Computed values

When trigonal Te(10-10)/cubic ZnTe(110) is calculated with r2SCAN+rVV10, the work of separation is 0.382 J/m², the shortest distance across is 2.92 Å and the interface dipole is -0.515 eV.

When tetragonal RbN$_{3}$(112)/orthorhombic FeSe$_{2}$(010), lattice match 2 is calculated with r2SCAN+rVV10, the work of separation is 0.720 J/m², the shortest distance across is 1.98 Å and the interface dipole is -1.75 eV.

We ran r2SCAN+rVV10 on monoclinic CuNbO$_{3}$(110)/cubic GaSb(110) and found that its work of separation is 0.700 J/m², its shortest distance across is 1.93 Å and its interface dipole is 0.616 eV.

When Fm-3m PbSe(100) on F-43m ZnSe(110) is calculated with r2SCAN+rVV10, the work of separation is 0.307 J/m², the shortest distance across is 2.50 Å and the interface dipole is -0.587 eV.

We ran r2SCAN+rVV10 on cubic RbCl(100)/tetragonal CuInS$_{2}$(110), lattice match 2 and found that its work of separation is 0.287 J/m², its shortest distance across is 2.60 Å and its interface dipole is -1.59 eV.

We ran r2SCAN+rVV10 on P63/mmc BN(0001) on P-3m1 La2O3(0001), fit 2 and found that its work of separation is 0.542 J/m², its shortest distance across is 1.49 Å and its interface dipole is 0.837 eV.

We ran r2SCAN+rVV10 on I4/m Ba2CaWO6(001) on I-43m Li3NbO4(100) and found that its work of separation is 1.50 J/m², its shortest distance across is 2.09 Å and its interface dipole is -0.588 eV.

When R-3c Ga2O3(01-12) on P-43m Cu3TaS4(110) is calculated with r2SCAN+rVV10, the work of separation is 0.673 J/m², the shortest distance across is 1.91 Å and the interface dipole is -0.983 eV.

When trigonal Co$_{2}$AlSi$_{2}$(0001)/cubic Au(111) is calculated with r2SCAN+rVV10, the work of separation is 2.33 J/m², the shortest distance across is 2.36 Å and the contact potential is -0.195 eV.

When orthorhombic Cr$_{3}$C$_{2}$(001)/cubic PtIn$_{2}$(111) is calculated with r2SCAN+rVV10, the work of separation is 2.50 J/m², the shortest distance across is 2.58 Å and the contact potential is 0.571 eV.

When hexagonal MoP(10-10)/orthorhombic CrB(010) is calculated with r2SCAN+rVV10, the work of separation is 4.04 J/m², the shortest distance across is 2.19 Å and the contact potential is 1.17 eV.

We ran r2SCAN+rVV10 on P21 Te2O5(100) on P63/mmc BaAgP(0001) and found that its work of separation is 1.98 J/m², its shortest distance across is 2.41 Å and its interface dipole is 6.59 eV.

We ran r2SCAN+rVV10 on P63mc ZnO(11-20) on Pnna BiNbO4(010) and found that its work of separation is 1.07 J/m², its shortest distance across is 2.03 Å and its interface dipole is 1.67 eV.

We ran r2SCAN+rVV10 on cubic ScAl$_{3}$(110)/cubic Lu$_{2}$Sn$_{2}$O$_{7}$(110) (remark: this method failed a lab check: work of separation) and found that its work of separation is 3.29 J/m².

When hexagonal In$_{2}$Se$_{3}$(10-10)/rhombohedral RbLaO$_{2}$(0001) is calculated with r2SCAN+rVV10, the work of separation is 0.630 J/m², the shortest distance across is 1.97 Å and the interface dipole is 3.17 eV.

We ran r2SCAN+rVV10 on tetragonal Ba$_{2}$ZrO$_{4}$(001)/tetragonal Ba$_{2}$CaWO$_{6}$(001) and found that its work of separation is 2.29 J/m², its shortest distance across is 1.99 Å and its interface dipole is -1.42 eV.

We ran r2SCAN+rVV10 on rhombohedral Bi$_{2}$Te$_{3}$(0001)/tetragonal KInTe$_{2}$(100) and found that its work of separation is 0.211 J/m², its shortest distance across is 3.71 Å and its interface dipole is -0.0141 eV.

We ran r2SCAN+rVV10 on tetragonal TaMoN(001)/cubic CdTe(100) (remark: this method failed a lab check: work of separation) and found that its work of separation is 0.668 J/m².

When cubic Fe(110)/hexagonal CdSe(11-20) is calculated with r2SCAN+rVV10 (remark: this method failed a lab check: work of separation), the work of separation is 1.79 J/m².

We ran r2SCAN+rVV10 on Pa-3 RuTe2(111) on R-3c Al2O3(0001) and found that its work of separation is 0.583 J/m², its shortest distance across is 2.79 Å and its interface dipole is -1.06 eV.

We ran r2SCAN+rVV10 on F-43m CdTe(110) on P42/mnm SnO2(100) and found that its work of separation is 0.709 J/m², its shortest distance across is 2.24 Å and its interface dipole is -1.25 eV.

We ran r2SCAN+rVV10 on cubic Sc$_{4}$C$_{3}$(110)/tetragonal CuGaS$_{2}$(110) and found that its work of separation is 2.48 J/m², its shortest distance across is 1.92 Å and its interface dipole is -2.26 eV.

When cubic TiC(100)/cubic HfRu(100) is calculated with r2SCAN+rVV10, the work of separation is 3.26 J/m², the shortest distance across is 2.33 Å and the contact potential is 0.152 eV.

We ran r2SCAN+rVV10 on rhombohedral BaSiF$_{6}$(10-10)/cubic Sc$_{2}$O$_{3}$(100) and found that its work of separation is 0.964 J/m², its shortest distance across is 2.13 Å and its interface dipole is 0.799 eV.

When cubic HfB$_{12}$(111)/cubic Cu(111) is calculated with r2SCAN+rVV10, the work of separation is 4.13 J/m², the shortest distance across is 2.13 Å and the contact potential is 0.490 eV.

We ran r2SCAN+rVV10 on orthorhombic Mg$_{2}$SiO$_{4}$(010)/tetragonal HgCdTe$_{2}$(100) [zincblende (110)] and found that its work of separation is 0.711 J/m², its shortest distance across is 2.13 Å and its interface dipole is -0.130 eV.

When hexagonal Hf$_{3}$Al$_{3}$C$_{5}$(0001)/cubic V$_{3}$Si(111) is calculated with r2SCAN+rVV10, the work of separation is 3.95 J/m², the shortest distance across is 2.33 Å and the contact potential is -0.584 eV.

When hexagonal BN(0001)/tetragonal CuAlS$_{2}$(110), lattice match 2 is calculated with r2SCAN+rVV10, the work of separation is 0.257 J/m², the shortest distance across is 3.21 Å and the interface dipole is -0.166 eV.

We ran r2SCAN+rVV10 on hexagonal MoS$_{2}$(0001)/orthorhombic GdGaO$_{3}$(110) and found that its work of separation is 0.406 J/m², its shortest distance across is 2.85 Å and its interface dipole is -0.164 eV.

We ran r2SCAN+rVV10 on cubic HoMg(100)/cubic RuSe$_{2}$(100) (remark: this method failed a lab check: work of separation) and found that its work of separation is 3.33 J/m².

When orthorhombic NiSi(001)/monoclinic Y$_{2}$MoO$_{6}$(110) is calculated with r2SCAN+rVV10 (remark: this method failed a lab check: work of separation), the work of separation is 1.02 J/m².

When Fm-3m Al(111) on P3121 Te(10-10), fit 2 is calculated with r2SCAN+rVV10 (remark: this method failed a lab check: work of separation), the work of separation is 0.792 J/m².